First-principles data

Task: estimate the RPBE on r²SCAN geometries result for Sn migration by the vacancy mechanism in CoSi2 (space group Fm-3m) (on Si's site, paired with a vacancy of Si, rich limits set by the pure elements or spontaneous vacancies, ignoring other compounds) (remark: the same calculation in r2SCAN missed its lab check; a structure wasn't relaxed in its final electronic state; diffusion in real samples may be far faster).
Answer: activation energy for diffusion including vacancy formation in the cobalt-rich limit 2.48 eV and activation energy for diffusion including vacancy formation in the silicon-rich limit 3.09 eV

Task: estimate the PBEsol on r²SCAN geometries result for Zn diffusion by exchange with a vacancy in MoSi2 (space group I4/mmm) (at a Si lattice site with a paired Si vacancy, rich limits bounded by the pure elements or by spontaneously forming vacancies, no competing compounds included) (remark: the same calculation in r2SCAN missed its lab check; may not be converged with the cell's size; diffusion in real samples may be far faster).
Answer: activation energy for diffusion including vacancy formation in the molybdenum-rich limit 2.59 eV and activation energy for diffusion including vacancy formation in the silicon-rich limit 3.49 eV

Task: estimate the r2SCAN result for In migration by the vacancy mechanism in TiAl3 (space group I4/mmm) (on Al's site, paired with a vacancy of Al, rich limits set by the pure elements or spontaneous vacancies, ignoring other compounds) (remark: this method missed its lab check; an upper bound; diffusion in real samples may be far faster).
Answer: activation energy for diffusion including vacancy formation in the titanium-rich limit 2.75 eV and activation energy for diffusion including vacancy formation in the aluminum-rich limit 3.33 eV

Q: What does RPBE on r²SCAN geometries give for Mo vacancy migration in MoN (space group Pnma) (self-diffusion, axes b < c < a, rich limits set by the pure elements or spontaneous vacancies, ignoring other compounds) (remark: the same calculation in r2SCAN missed its lab check; the perfect host can distort, which makes this less sure; a lower path may be missing; diffusion in real samples may be far faster)?
A: The activation energy for diffusion including vacancy formation in the molybdenum-rich limit is 3.19 eV and the activation energy for diffusion including vacancy formation in the nitrogen-rich limit is 2.75 eV.

Task: estimate the RPBE on r²SCAN geometries result for Cu migration by the vacancy mechanism in WSi2 (space group I4/mmm) (on W's site, paired with a vacancy of W, rich limits set by the pure elements or spontaneous vacancies, ignoring other compounds) (remark: the same calculation in r2SCAN missed its lab check; may not be converged with the cell's size; an upper bound; diffusion in real samples may be far faster).
Answer: activation energy for diffusion including vacancy formation in the tungsten-rich limit 9.04 eV and activation energy for diffusion including vacancy formation in the silicon-rich limit 8.13 eV

Q: What does optB86b-vdW on r²SCAN geometries give for W migration by the vacancy mechanism in VN (space group P-6m2) (on V's site, paired with a vacancy of V, rich limits set by the pure elements or spontaneous vacancies, ignoring other compounds) (remark: the same calculation in r2SCAN missed its lab check; diffusion in real samples may be far faster)?
A: The activation energy for diffusion including vacancy formation in the vanadium-rich limit is 7.77 eV and the activation energy for diffusion including vacancy formation in the nitrogen-rich limit is 5.04 eV.

Q: What does r2SCAN give for Mo diffusion by exchange with a vacancy in Al2Cu (space group I4/mcm) (at an Al lattice site with a paired Al vacancy, rich limits bounded by the pure elements or by spontaneously forming vacancies, no competing compounds included) (remark: this method missed its lab check; diffusion in real samples may be far faster)?
A: The activation energy for diffusion including vacancy formation in the copper-rich limit is 2.05 eV and the activation energy for diffusion including vacancy formation in the aluminum-rich limit is 2.28 eV.

Task: estimate the RPBE on r²SCAN geometries result for Na migration by the vacancy mechanism in ZrN (space group Fm-3m) (on Zr's site, paired with a vacancy of Zr, rich limits set by the pure elements or spontaneous vacancies, ignoring other compounds) (remark: the same calculation in r2SCAN missed its lab check; diffusion in real samples may be far faster).
Answer: activation energy for diffusion including vacancy formation in the zirconium-rich limit 5.59 eV and activation energy for diffusion including vacancy formation in the nitrogen-rich limit 3.62 eV